Calculated properties

* CuMn5O12 (space group C2/m): r2SCAN+U+rVV10 magnetization 0.87 T
* NaAg2NpCl8 (space group P-1): r2SCAN+rVV10 magnetization 0.075 T, spin polarisation P(E_F) 100 %
* VCrRuAl (space group F-43m): r2SCAN magnetization 0.43 T, spin polarisation P(E_F) -99 %
* Rb4VBr6 (space group R-3c): r2SCAN+U+rVV10 magnetization 0.092 T
* FrLiAmO3 (space group Cmcm): r2SCAN magnetization 0.55 T, spin polarisation P(E_F) 100 %
* LaY2Ru (space group Cmcm): r2SCAN magnetization 0.035 T, spin polarisation P(E_F) -15 %
* Al8Ta6O27F (space group P1): r2SCAN magnetization 0.027 T
* TaNiAl (space group Imma): r2SCAN magnetization 0.092 T, spin polarisation P(E_F) -11 %
* Ag5V12O32 (space group Cm): r2SCAN+U magnetization 0.019 T, spin polarisation P(E_F) 100 %
* magnesium thiochromite (MgCr2S4) (space group P-3m1): r2SCAN+rVV10 magnetization 0.57 T
* MnFe3As4 (space group Pm): r2SCAN magnetization 0.10 T, spin polarisation P(E_F) -75 %
* LuMn2 (space group Cmcm): r2SCAN magnetization 0.009 T, spin polarisation P(E_F) 28 %
* V2PdPt5 (space group Pbam): r2SCAN magnetization 0.27 T, spin polarisation P(E_F) 63 %
* KHgPuS3 (space group Cmcm): r2SCAN+rVV10 magnetization 0.37 T
* La3NpO4Cl4 (space group P4mm): r2SCAN+U magnetization 0.20 T
* CsCu2GeF8 (space group C2/m): r2SCAN magnetization 0.065 T